free-standing ZrO2 slab (parent phase: polar orthorhombic Pca21, orientation: (101), cation layers: 8), polar axis c, positive face has 1 O swapped out for N and negative face gains an equal number of H⁺ per 37 Å² cell
functional: r2SCAN+rVV10
remark: not checked against measurements
mean bond length of N bound to 4 cations (inside the film): 2.11 Å
mean Bader charge of N bound to 4 cations (inside the film): -1.61 e

CaAuIn2 (Cmcm), r2SCAN cell and atomic positions, with b > c > a
functional: PBEsol + Boltzmann transport with a constant relaxation time
remark: the same calculation in r2SCAN missed its lab check on Hall coefficients for a constant mean free path
ordinary weak-field Hall coefficient at 295 K (negative if electron-like) (field along a): -0.040 ×10⁻¹⁰ m³/C
ordinary weak-field Hall coefficient at 295 K (negative if electron-like) (field along b): 4.39 ×10⁻¹⁰ m³/C
ordinary weak-field Hall coefficient at 295 K (negative if electron-like) (field along c): 4.47 ×10⁻¹⁰ m³/C
ordinary weak-field Hall coefficient at 295 K (negative if electron-like) (averaged over directions): 2.94 ×10⁻¹⁰ m³/C

otherwise H-covered 4H-SiC(000-1) with bilayer steps, reaction SiHCl3(g) → SiCl3* + H* (dissociative adsorption; SiCl3 goes to the C atom and H to the Si atom) at an atom of a step's edge and a top atom bonded to it (bare Si and bare C), 2.62 nm² cell
functional: HSE06-D3(BJ)//r2SCAN+rVV10
remark: r2SCAN+rVV10 missed its lab check on barriers
activation barrier (from the adsorbed state): 0.22 eV
transition-state energy (relative to the separated reactants): -0.47 eV
reverse barrier: 3.03 eV
overall barrier (largest rise from any state to a later one): 0.22 eV

bare NiSi(010), in the setting Pnma, whose b is the shortest axis, surface Ni atom (bonded to 4 Si, and to Si of the adsorbate; level with the adsorbate-free surface's top heavy atom) beside reacted Si2H6 (split into H4Si2 (on Ni) and 2 × H (on Si)), coverage 0.89 per nm²
functional: r2SCAN+rVV10
remark: the thin slab distorts; the surface is metastable, as it has a lower form; other products may be lower
shortest bond length Ni-Si: 2.31 Å
longest bond length Ni-Si: 2.44 Å
bond length Ni-Si (to the adsorbate): 2.34 Å

TiN (100), bare, (benzene)(1,3-cyclohexadiene)ruthenium adsorbed on a full inhibitor layer of aniline (bound by aniline → C6H6N* + ½ H2; 4.5 per nm²), in-plane cell area 1.78 nm²
functional: transition-state theory on r2SCAN+rVV10
remark: not checked against measurements; with estimated vibrations
log10 of the rate constant of molecular desorption in s⁻¹ (150 °C): 12.3

NbAu2 (P6/mmm)
functional: r2SCAN + spin-orbit coupling + Boltzmann transport
remark: the same calculation in r2SCAN missed its lab check; the phonons aren't converged; the lattice has imaginary phonons at 295 K in one or more functionals
phonon-limited resistivity at 673 K (along a): 65.3 μΩ cm
phonon-limited resistivity at 673 K (along c): 35.4 μΩ cm
phonon-limited resistivity at 673 K (averaged over directions): 50.9 μΩ cm

monoclinic HfO2 (P21/c), Ni on Hf's site, charge +2, spin 1, about C1 symmetry, nucleus: O with 3 Hf at 2.02 to 2.18 Å, 2.76 Å from the atom with the most spin
functional: r2SCAN on HSE06 geometries
remark: a lower, rearranged state exists; the sign means little, as η is near 1
quadrupole coupling eQVzz/h of ¹⁷O: 1.26 MHz

monoclinic Ga2O3, La_Ga center, neutral defects on octahedrally coordinated Ga sites at 1×10²⁰ cm⁻³
functional: HSE06 (partly with r2SCAN force constants) + T-matrix and Boltzmann transport
remark: the same calculation in r2SCAN missed its lab check; the longest shear waves are probably too slow
mean phonon-defect scattering rate (1 THz): 1.8 ns⁻¹

anatase-phase TiO2 in which 1 Zn and 2 Sb replace Ti atoms in a cell of 8 formula units, most stable of the configurations tested, unstressed, P2 space group, axes in the ideal anatase setting with a ≤ b
functional: LDA
remark: not checked against measurements
lattice constant a: 3.787 Å
lattice constant b: 3.787 Å
lattice constant c: 9.767 Å
volume per formula unit: 35.01 Å³

one Ru atom on suspended graphene with a H-saturated double vacancy, each of its 4 edge atoms bearing one H, transition-state structure for through-plane migration across the sheet
functional: r2SCAN+rVV10
distance from the sheet's mid-plane: 1.16 Å
Bader charge of Ru: 0.43 e
Hirshfeld moment of Ru: 0.00 μB
net spin moment: 0 μB
shortest Ru-H distance: 1.92 Å
shortest Ru-C distance: 2.02 Å

vacancy-compensated Ca-doped ZrO2 in the antipolar Pbca structure, 3.12% Ca on cation sites, 1.56% V_O on O sites, polar-phase (001) in-plane lattice, ε∥ = 0%, this phase in its lowest-energy epitaxial orientation, single quasirandom Zr31CaO63 supercell
functional: r²SCAN
remark: not checked against measurements
shortest edge of the pseudocubic cell: 5.076 Å
middle edge of the pseudocubic cell: 5.106 Å
longest edge of the pseudocubic cell: 5.288 Å

elementary step CH3C(O)O* + O* → CH2C(O)O* + OH* on Rh(211)
functional: harmonic transition-state theory on optB88-vdW//rev-vdW-DF2
remark: the same calculation in rev-vdW-DF2 missed its lab check on barriers
log10 of the forward rate constant in s⁻¹ (200 °C, per site at unit coverages): -3.7
log10 of the forward rate constant in s⁻¹ (300 °C, per site at unit coverages): -1.0
log10 of the forward rate constant in s⁻¹ (400 °C, per site at unit coverages): 0.9
log10 of the backward rate constant in s⁻¹ (300 °C, per site at unit coverages): 1.9

zinc-blende SiGe (F-43m), nearest-neighbor V_Si–V_Ge pair, an ordered alloy, charge -3, spin 1/2, about C1 symmetry, nucleus: Si with 4 Ge at 2.41 to 2.45 Å, 5.69 Å from the atom with the most spin
functional: DD-PBE0 on HSE06 geometries
remark: sensitive to the k-mesh; the isotropic part lacks core polarization
isotropic ²⁹Si hyperfine coupling a: -31.0 MHz
axial ²⁹Si hyperfine coupling b (A∥ = a + 2b): -4.75 MHz

alpha-AlF3 (R-3c), interstitial Ru
functional: r²SCAN
remark: the guest may have taken a host atom's site
Bader charge of the Ru atom (defect charge +4): 2.24 e
Bader charge of the Ru atom (defect charge +3): 1.84 e

otherwise H-covered Si(001)-2×1, band of the Si-H stretch of SiH2 bonded to C and Cl (2 modes per cell) at the reacting site after the step SiH2Cl2(g) → SiH2Cl* + Cl* (at the two atoms of one dimer (bare Si and bare C)), 2.4 nm² cell
functional: GGA-PBEsol
remark: the product may have lower forms
mean length of the stretching bonds: 1.505 Å

Al(N(CH3)2)Br adsorbed on Al/Sc-terminated Al3Sc(111)
functional: RPBE//rev-vdW-DF2
remark: the same calculation in rev-vdW-DF2 missed its lab check
formation energy (against Al(s), HBr(g), CH4(g), NH3(g) and H2(g)): 0.40 eV

Mo in place of one Ti atom in the top plane of the Ti(0001) surface
functional: r2SCAN+rVV10 on rescaled rev-vdW-DF2 geometries
remark: the same calculation in rev-vdW-DF2 missed its lab check on pure metals; magnetic, but relaxed without spin
substitution energy (Mo taken from solid Mo, Ti returned to solid Ti): 0.18 eV

Ir (Fm-3m), I_i center, most favorable site, I 6-fold coordinated to Ir, μ_I referenced to HI consumed and H2 formed
functional: r²SCAN
remark: not checked against measurements; the small cell strains the interstitial, raising its energy
solution energy (without zero-point energy): 12.80 eV
solution energy (with zero-point energy): 12.85 eV

coincidence interface of Cu(111) with Al-terminated α-Al2O3(0001), periodic interface cell with 13:4 surface cells, 13.9° between the lattices, Al2O3 strain -4.2% × -4.2%
functional: GGA-PBEsol
remark: the same calculation in r2SCAN missed its lab check; an idealized interface; the partner is strained, as a thick film wouldn't be
work of adhesion: 1.09 J/m²
work of separation (each face keeping its interfacial atoms): 1.77 J/m²

IrAl (Pm-3m), Zr on Al's site at the antiphase boundary on (110), with a shift of 1/2[1-11], after sliding sideways from the ideal structure
functional: RPBE on r2SCAN geometries
remark: not checked against measurements
segregation energy (on the site nearest the fault plane, negative if bound): -0.584 eV

a-TiO2 (4.1 OH/nm²), reaction O-H* + Ru(dmpd)2 → O-Ru(dmpd)* + Hdmpd (Ru(dmpd)2 = bis(2,4-dimethylpentadienyl)ruthenium), in-plane cell area 1.46 nm²
functional: r2SCAN+rVV10
remark: this method missed its lab check on barriers; one patch of a glass that a learned potential made
activation barrier (from the adsorbed state): 0.66 eV
transition-state energy (relative to the separated reactants): -0.64 eV

amorphous Si3N4 film surface with NH2 and NH site densities of 4.3 and 4.3 nm⁻², respectively, reaction RuO4 → RuO4* (in which the surface's Si-N bond parts) at a full inhibitor layer of hexafluoroacetylacetone (enol) (bound by Hhfac + NH2* → C5HO2F6* + NH3; 1.7 per nm²), surface cell area 1.16 nm², p = 10 Pa
functional: transition-state theory on HSE06-D3(BJ)//r2SCAN+rVV10
remark: not checked against measurements; a structure isn't fully relaxed; from a constrained structure, not a true saddle; its edge-sharing tetrahedra may be unusually reactive; one patch of a glass that a learned potential made; the final products' energy is unknown; the slab has a lower form; with estimated vibrations
log10 of the net rate per site in s⁻¹, ignoring competing reactions (150 °C): -24.3
log10 of the net rate per site in s⁻¹, ignoring competing reactions (250 °C): -19.5
log10 of the net rate per site in s⁻¹, ignoring competing reactions (350 °C): -16.2

Y+Nb co-substituted HfO2 with the tetragonal P42/nmc structure (cation-site fractions: 3.12% Y, 3.12% Nb), unstressed, disorder represented by a single Hf30YNbO64 quasirandom cell
functional: r²SCAN
remark: the same calculation in r2SCAN+rVV10 missed its lab check; functionals disagree widely
mean static permittivity (at fixed strain): 173.1
lowest principal static permittivity (at fixed strain): 17.7
middle principal static permittivity (at fixed strain): 129.3
highest principal static permittivity (at fixed strain): 372.4

electron-impact dissociative attachment of GeClI3 gas forming GeClI2 and I⁻
functional: CCSD(T)//ωB97X-D3(BJ)
remark: not checked against measurements
thermochemical threshold energy at 0 K: -0.60 eV